Computed values

Au$_{8}$Ag$_{3}$Al$_{2}$(010) surface (space group Cmmm, #65), thickness t = 7.5 Å / DFT-HSE06 / DOS within ~0.2 eV of E$_{F}$: 0.205 states/eV per atom
CoCu (space group R-3m), (10-11) surface, 6.4 Å film / DFT-HSE06 / calculated VBM–CBM gap: 0.00 eV
YbAl$_{2}$Ge$_{2}$, (0001)-oriented slab, ~14 Å thick, outermost Al replaced by In / DFT-PBEsol / average nearest-neighbour interatomic distance: 2.624 Å / thickness between the outermost atoms: 11.98 Å / nearest-neighbour distance from a substitution site to the rest of the slab: 2.568 Å
In$_{4}$NP$_{2}$As (space group Pmm2, #25) / BLYP / DOS within ~0.4 eV of E$_{F}$: 0.041 states/eV per atom
TaNi$_{9}$Si$_{2}$ (space group P4/mmm, #123), neutral tantalum-site vacancy, 48-atom supercell / OFR2 / DOS within ~0.4 eV of E$_{F}$: 0.687 states/eV per atom
Rh$_{6}$Al$_{6}$SiGe$_{2}$ (space group R$\bar{3}$, #148) / DFT-PBEsol / longitudinal sound velocity v$_{l}$ (polycrystalline): 6.252 km s⁻¹ / transverse acoustic velocity v$_{T}$ in polycrystalline form: 3.278 km s⁻¹ / elastic-constant Debye temperature T$_{D}$: 442.1 K
AgCu(100) surface (space group P4/nmm, #129), thickness t = 7.1 Å / DFT-r2SCAN / work function: 4.13 eV
AlB2-type YB2 (space group P6/mmm), Ca substituting for Y, 1 in 8 / DFT-r2SCAN / a-axis length: 3.296 Å / c: 3.879 Å / average distance from the impurity site to the 12 nearest atoms: 2.733 Å / per-atom volume change ΔV/V$_{0}$: 0.142 %
Sc2Zn2Sn (space group P4/mbm), (100) surface, 13.6 Å film / r2SCAN+SOC / calculated VBM–CBM gap: 0.00 eV
Ti$_{3}$Ru(110) surface (space group Fm$\bar{3}$m, #225), thickness t = 6.6 Å / PET-OMat-S (machine-learned potential) / surface energy γ: 1.68 J/m²
AgRhF$_{5}$ (space group C2/c, #15), neutral fluorine-site vacancy (site 1 of 3), 28-atom supercell, referenced to the pure elements / r2SCAN+rVV10 (remark: doubtful: it includes the strain energy of another functional's geometry) / formation energy E$_{f}$: 3.40 eV
φ-AgIn2 (space group I4/mcm), As substituting for In, 1 in 16 / DFT-r2SCAN / energy of substitution: 0.33 eV
Hf$_{2}$TiNbSi$_{8}$ (space group C222, #21), neutral silicon-site vacancy (next to 2 Hf, 9 Si and 3 Ti), 36-atom supercell / r2SCAN+SOC / DOS within ~0.4 eV of E$_{F}$: 0.346 states/eV per atom
Hf$_{2}$Mo$_{3}$Si$_{4}$(100) surface (space group P2$_{1}$/c, #14), thickness t = 12.5 Å / DFT-PBEsol / work function: 4.62 eV
Ag2TeSO6 (space group Cm) / SevenNet-l3i5+D3(BJ) (machine-learned potential) / formation energy: -0.70 eV atom⁻¹
LiLa$_{2}$O$_{3}$H (space group Immm, #71), zirconium on the lanthanum site, 10% Zr substitution / DFT-HSE06 / calculated largest energy gap near the Fermi level: 2.747 eV / calculated energy gap between occupied and unoccupied states: 0.000 eV
MgLu$_{2}$TiO$_{6}$(11$\bar{2}$0) surface (space group R$\bar{3}$, #148), thickness t = 8.1 Å / DFT-r2SCAN / electron affinity χ: 2.76 eV
CoPtF$_{6}$(10$\bar{1}$0) surface (space group R$\bar{3}$, #148), thickness t = 5.8 Å / r2SCAN+rVV10 (remark: doubtful: it includes the strain energy of another functional's geometry) / surface energy γ: 0.74 J/m²
Al$_{2}$Te$_{2}$ClI (space group Cm, #8), mercury on the aluminum site (next to 1 Cl), substituted fraction x = 1/12 / r2SCAN+D3(BJ) / a-axis length: 15.93 Å / lattice parameter b: 4.112 Å / c: 6.382 Å / mean separation between the doped site and its nearest neighbour (NN): 2.399 Å / per-atom volume change ΔV/V$_{0}$: 0.197 %
WHfTiS6 (space group P312) / PBEsol+SOC / magnetic moment per atom: 0.11 μB/atom
1T-PdSe$_{2}$ (space group P$\bar{3}$m1, #164), neutral palladium-on-selenium antisite, 27-site supercell, μ_Se at the Se-rich limit / rVV10 / formation energy E$_{f}$: 1.31 eV
gamma-Y2Si2O7 (space group P21/c) / DFT-HSE06 / calculated largest energy gap near the Fermi level: 6.756 eV / calculated energy gap between occupied and unoccupied states: 6.756 eV
In$_{4}$Ga$_{2}$P$_{5}$As (space group Pm, #6), neutral indium-site vacancy (site 2 of 4), 24-atom supercell / DFT-r2SCAN / average outward relaxation of the first-neighbor shell around the defect: -0.436 Å / largest displacement magnitude among host-lattice atoms: 0.777 Å
Mn$_{6}$CN$_{2}$(11$\bar{2}$0) surface (space group P$\bar{3}$1m, #162), thickness t = 9.4 Å / DFT-HSE06 / calculated VBM–CBM gap: 0.00 eV
Sr$_{4}$RhAg(001) surface (space group C2/c, #15), thickness t = 11.5 Å / DFT-r2SCAN / work function: 2.48 eV
MoPt$_{2}$Si$_{3}$ (space group Pmc2$_{1}$, #26), iridium on the platinum site (10-fold site), substituted fraction x = 1/8 / optB88-vdW (remark: doubtful: it includes the strain energy of another functional's geometry) / energy of substitution: -0.03 eV
VMn$_{2}$Co(110) surface (space group Fm$\bar{3}$m, #225), thickness t = 4.0 Å / DFT-r2SCAN (remark: doubtful) / average nearest-neighbour interatomic distance: 2.494 Å / slab thickness between the outermost nuclei: 2.396 Å / minimum distance between any two atoms: 2.473 Å
Ti6Al2O (space group P-3m1), (0001) surface, 4.6 Å film / GAM (remark: doubtful: it includes the strain energy of another functional's geometry) / surface energy γ: 2.72 J/m²
In6PAs5 (space group R3) / DFT-HSE06 / calculated largest energy gap near the Fermi level: 0.643 eV / calculated energy gap between occupied and unoccupied states: 0.643 eV
Ta$_{3}$NbCo$_{12}$ (space group P$\bar{6}$m2, #187), neutral tantalum-site vacancy (site 2 of 2), 48-atom supercell, referenced to the pure elements / DFT-PBEsol / formation energy E$_{f}$: 5.27 eV
FrRbK2Cl4 (space group P2/m) / DFT-r2SCAN / K$_{0}$: 17 GPa
K$_{2}$AgCoH$_{6}$ (space group P$\bar{3}$m1, #164), neutral potassium-site vacancy, 30-atom supercell, referenced to the pure elements / AM05 (remark: doubtful: it includes the strain energy of another functional's geometry) / formation energy E$_{f}$: 2.55 eV